{"formula": "amorphous InGaZnO4 of low density (4.75 g/cm³)", "case": "In atom (bonded to 4 O; to 5 O without the defect; 2.62 Å from the defect) at an O vacancy holding one H (charge -1; as H on metal; the missing O was bonded to 3 In; nearest metals In at 2.0 Å, In at 2.6 Å, In at 2.9 Å, Zn at 3.1 Å and In at 3.6 Å)", "xc": "HSE06 on r²SCAN geometries", "remark": "such values missed their lab check, which had only other elements; a learned potential made the glass; metals trap two of the electrons, and in HSE06 such forms are almost never as stable as charge +1", "¹¹⁵In C_Q [MHz]": 531}
{"formula": "clean TiN(100) with adsorbed H2Se", "case": "molecular adsorption, coverage 0.86 nm⁻²", "xc": "vdW-DF2", "shortest interfacial Se-Ti bond, adsorbate Se to substrate Ti [angstrom]": 2.95}
{"formula": "monoclinic ZrO2", "sg": "P21/c", "case": "C on O's site, charge +1, spin 1/2, on the O site with 3 Zr at a mean 2.09 Å, about C1 symmetry, nucleus: O with 3 Zr at 2.05 to 2.13 Å, 2.72 Å from the atom with the most spin", "xc": "HSE", "remark": "this charge is never the stable one", "a_iso(¹⁷O) [MHz]": -12.8, "oxygen-17 anisotropic hyperfine constant b, defined by A∥ = a + 2b [MHz]": -6.34, "¹⁷O quadrupolar coupling constant CQ [MHz]": 0.78, "quadrupole asymmetry parameter": 0.73, "site spin magnetisation (Voronoi-cell integration) [electrons]": 0.041, "integrated s spin density inside the atomic PAW sphere [electrons]": 0.002}
{"formula": "an In vacancy with added 3 H near the interface of amorphous Al2O3 on amorphous In3GaZn2O8", "case": "2.3 Å into the amorphous In3GaZn2O8 from interface 1", "xc": "HISS", "remark": "one site in one model; the defect moves or rebonds away from this site; not checked against measurements", "ΔE_pass relative to H2 molecules, EF at mid-gap of a-In3GaZn2O8 (negative = exothermic) [eV]": -6.85}
{"formula": "Ruddlesden-Popper-type Sr3Hf2O7", "case": "under stress-free conditions", "xc": "HSE06 on r²SCAN+rVV10 geometries", "remark": "not checked against measurements", "energy relative to 2 perovskite SrHfO3 + 1 rock-salt SrO [meV per formula unit]": 37.6}
{"formula": "dehydrated amorphous SiO2 with strained, exposed Si sites and 1.4 free OH/nm²", "case": "Cl atom (in AlCl2; bonded to Al; accepting an H bond from O) of reacted AlCl3 (split into AlCl2 (on O) and Cl (on Si)), adsorbate coverage of 0.69 per nm²", "xc": "r²SCAN+rVV10", "remark": "one small patch, and a learned potential made the glass; the surface is metastable, as it has a lower form; other products may be lower", "bond length d(Cl-Al) [angstrom]": 2.12, "H···A hydrogen-bond length (accepted from O) [angstrom]": 2.21, "perpendicular height above the outermost heavy atom of the adsorbate-free substrate [angstrom]": 0.8}
{"formula": "aqueous conversion of [NbO(C4H4O6)(OH)2]⁻ (distorted octahedral, singlet, ligand bound by 1 alcohol OH and 2 carboxyl O, protonated at alcohol O and coordinated alcohol O) to [NbO(C4H3O6)(OH)(H2O)]⁻ (octahedral, singlet, ligand bound by 1 alcohol O and 2 carboxyl O, protonated at alcohol O)", "case": "balanced by liquid water; ligand, in any protonation state: L-tartrate", "xc": "PBE0-D3(BJ)/SMD//B3LYP-D4 with no outer waters", "remark": "not checked against measurements", "standard free energy change ΔG° at 25 °C [kJ mol⁻¹]": 8.5}
{"formula": "Al at an Ni site in a-Ni55W45", "case": "mean of the per-site values", "xc": "PBEsol on r²SCAN geometries", "remark": "the same calculation in r2SCAN missed its lab check; a learned potential made the glass; only 1 site gave a value; sites were chosen for an easy hop of the host's atom", "ΔQ relative to Ni self-diffusion (ΔEm − Eb, vacancy mechanism, Eb > 0 for attraction) [eV]": -0.38}
{"formula": "dissociation step *Al(CH3)I → *AlI + *CH3 on the (111) facet of Mo", "xc": "rev-vdW-DF2", "TS Al···C distance (bond cleavage) [angstrom]": 3.60, "abs(ν_imag) at the TS, rigid slab [cm-1]": 103, "net Bader charge of the adsorbate at the transition state [e]": -0.27, "ΔZPE‡ (forward) [eV]": -0.03}
{"formula": "amorphous InGaZnO4 with an amorphous Al2O3 overlayer", "case": "O atom (bonded to 1 C at 1.40 Å, 1 Ga at 2.02 Å and 1 Al at 2.03 Å; bonded to the added C; 0.2 Å into the amorphous InGaZnO4 from the interface) at C on O's site with added H (charge +4; spin moment 1 μB; 0.4 Å into the amorphous InGaZnO4 from the interface) in a stack", "xc": "HSE06 ΔSCF", "remark": "atoms' shifts narrowly missed their lab check; one small model of the interface; the mean of any spin-split line; includes a wider rearrangement of the stack; atoms move off their sites; a lower structure may be missing", "O 1s binding energy shift with respect to the same atom without the defect [eV]": 1.76}
{"formula": "Al vacancy on Al-terminated A15 Mo3Al(210)", "case": "unreconstructed surface, lowest-energy termination", "xc": "GGA-PBEsol", "remark": "the same calculation in r2SCAN missed its lab check on pure metals' adatoms; this ideal face wouldn't be stable in equilibrium", "Em (∥ [001]) [eV]": 1.90, "E_f + Em, diffusion ∥ [001], stoichiometric, 300 °C [eV]": 3.10}
{"formula": "Au (gold)", "sg": "Fm-3m", "case": "unsupported (111) film with a thickness of 1.19 nm, made, 5 monolayers", "xc": "r²SCAN", "remark": "this method missed its lab check on elements' work functions", "work function Φ [eV]": 5.21}
{"formula": "gas-phase dissociative electron attachment e⁻ + HtBu-amd → CH3C(NH)NC(CH3)3 + tBu⁻", "case": "parent molecule: N,N'-di-tert-butylacetamidine", "xc": "PBE0-D3(BJ)//ωB97X-D3(BJ)", "remark": "not checked against measurements", "thermochemical onset at 0 K [eV]": 3.35}
{"formula": "gas-phase dissociation MnMe(CO) → MnMe + CO", "xc": "B2GP-PLYP-D3(BJ)//ωB97X-D3(BJ)", "remark": "not checked against measurements; spin-contaminated; a structure keeps a stray imaginary mode; a ground state's spin is unsure", "bond dissociation energy (BDE) at 0 K [eV]": 0.48}
{"formula": "fragmentation pathway [SeF4]⁺ → SeF3 + [F]⁺ (gas phase)", "xc": "ωB97M-V//ωB97X-D3(BJ)", "remark": "not checked against measurements", "dissociation energy at 0 K [eV]": 8.90}
{"formula": "amorphous multicomponent oxide with In, Ga and Zn cations in a mole ratio of 1:1:2", "case": "O atom (bonded to 1 In and 3 Zn; 3.24 Å from the defect) at an O vacancy (charge +2; the missing O was bonded to 1 Ga and 2 Zn; nearest metals Zn at 2.4 Å, Zn at 2.5 Å, Ga at 3.0 Å, Zn at 3.6 Å and Zn at 3.6 Å)", "xc": "LAK on r²SCAN geometries", "remark": "such values missed their lab check; a learned potential made the glass", "¹⁷O NMR quadrupolar coupling parameter C_Q [MHz]": 1.45}